First-principles data

At the HSE06 hybrid DFT level, the hafnium tantalum oxide Hf3Ta2O11 [Pnna] shows an energy of formation of -3.3 eV/atom.